{"formula": "gaseous SnCl2(CO)", "case": "name: carbonyldichlorotin", "xc": "ωB97M-V without VV10//ωB97X-D3(BJ)", "remark": "not checked against measurements", "mean static electronic polarisability [Å³]": 12.5}
{"formula": "gaseous ZrBr", "case": "name: zirconium monobromide", "xc": "ωB97M-V without VV10//ωB97X-D3(BJ)", "remark": "not checked against measurements; a ground state's spin is unsure", "mean static electronic polarisability [Å³]": 18.8}
{"formula": "gaseous RhCp(CO)(PMe3)", "case": "name: carbonyl(cyclopentadienyl)(trimethylphosphine)rhodium", "xc": "ωB97M-V without VV10//ωB97X-D3(BJ)", "remark": "not checked against measurements", "mean static electronic polarisability [Å³]": 24.7}
{"formula": "gaseous MnO3Cl", "case": "name: chlorotrioxomanganese", "xc": "ωB97M-V without VV10//ωB97X-D3(BJ)", "remark": "not checked against measurements", "mean static electronic polarisability [Å³]": 8.41}
{"formula": "gaseous AlMe2Et", "case": "name: ethyldimethylaluminium", "xc": "ωB97M-V without VV10//ωB97X-D3(BJ)", "remark": "not checked against measurements", "mean static electronic polarisability [Å³]": 11.7}
{"formula": "gaseous InFCl", "case": "name: chlorofluoroindium", "xc": "ωB97M-V without VV10//ωB97X-D3(BJ)", "remark": "not checked against measurements", "mean static electronic polarisability [Å³]": 8.03}
{"formula": "gaseous AlEt3", "case": "name: triethylaluminium", "xc": "ωB97M-V without VV10//ωB97X-D3(BJ)", "remark": "not checked against measurements", "mean static electronic polarisability [Å³]": 15.2}
{"formula": "gaseous RhCp(C2Me2)(CO)", "case": "name: (2-butyne)(carbonyl)(cyclopentadienyl)rhodium", "xc": "ωB97M-V without VV10//ωB97X-D3(BJ)", "remark": "not checked against measurements", "mean static electronic polarisability [Å³]": 22.4}
{"formula": "gaseous ZnH(OSiMe3)", "case": "name: hydrido(trimethylsiloxo)zinc", "xc": "ωB97M-V without VV10//ωB97X-D3(BJ)", "remark": "not checked against measurements", "mean static electronic polarisability [Å³]": 13.4}
{"formula": "gaseous TiCpMe3", "case": "name: (cyclopentadienyl)trimethyltitanium", "xc": "ωB97M-V without VV10//ωB97X-D3(BJ)", "remark": "not checked against measurements", "mean static electronic polarisability [Å³]": 19.5}
{"formula": "gaseous SiCl(NMe2)2", "case": "name: chlorobis(dimethylamido)silicon", "xc": "ωB97M-V without VV10//ωB97X-D3(BJ)", "remark": "not checked against measurements", "mean static electronic polarisability [Å³]": 17.0}
{"formula": "gaseous As(OH)2", "case": "name: dihydroxoarsenic", "xc": "ωB97M-V without VV10//ωB97X-D3(BJ)", "remark": "not checked against measurements", "mean static electronic polarisability [Å³]": 6.08}
{"formula": "gaseous Mo(NtBu)Br2", "case": "name: dibromo(tert-butylimido)molybdenum", "xc": "ωB97M-V without VV10//ωB97X-D3(BJ)", "remark": "not checked against measurements", "mean static electronic polarisability [Å³]": 22.0}
{"formula": "gaseous BH(NMe2)", "case": "name: (dimethylamido)hydridoboron", "xc": "ωB97M-V without VV10//ωB97X-D3(BJ)", "remark": "not checked against measurements", "mean static electronic polarisability [Å³]": 8.18}
{"formula": "gaseous SiCl2(NMe2)", "case": "name: dichloro(dimethylamido)silicon", "xc": "ωB97M-V without VV10//ωB97X-D3(BJ)", "remark": "not checked against measurements", "mean static electronic polarisability [Å³]": 13.8}
{"formula": "gaseous In(allyl)3", "case": "name: tris(allyl)indium", "xc": "ωB97M-V without VV10//ωB97X-D3(BJ)", "remark": "not checked against measurements", "mean static electronic polarisability [Å³]": 22.8}